Calculated properties

DFT (r2SCAN) run on TbFeSi (P4/nmm) (remark: 4f moments left out) finished: total magnetic moment per atom = 0.00 μB/atom; vs experimental value: saturation moment per atom = 1.37 μB (PbFCl type)
r2SCANh run on ScV2O6 (Cm) (remark: the magnetic order is undecided) finished: total magnetic moment per atom = 0.11 μB/atom
DFT (r2SCAN) run on TbZnSbO (P4/nmm) (remark: 4f moments left out) finished: total magnetic moment per atom = 0.00 μB/atom
r2SCAN+rVV10 run on Zn5In2Te8 (C2) finished: total magnetic moment per atom = 0.00 μB/atom
hybrid DFT (HSE06) run on Na5InO4 (Pmmn) finished: total magnetic moment per atom = 0.00 μB/atom
DFT (r2SCAN) run on Sc3Ir3Ge2B (P-62m) finished: total magnetic moment per atom = 0.00 μB/atom
DFT (r2SCAN) run on ThW2SiC (Cmcm) finished: total magnetic moment per atom = 0.00 μB/atom
DFT (LDA) run on La2SiP (Cmcm) finished: total magnetic moment per atom = 0.00 μB/atom